Within HSE06, the complex formed by antisite As on the Ga sublattice and a Ga vacancy in gallium monoarsenide (charge -2, spin 1/2, about Cs symmetry, nucleus: As with 3 Ga at 2.47 to 2.51 Å and 1 As at 2.54 Å, 4.19 Å from the atom with the most spin, mean of 2 alike) is found to have a ⁷⁵As NQCC of 118 MHz, an electric field gradient asymmetry parameter of 0.29, a spin density integrated over the atom's Voronoi cell of 0.148 electrons, a spin-up minus spin-down s occupation in the atom's PAW sphere of 0.009 electrons and a local p-channel spin population (PAW-sphere projection) of 0.071 electrons.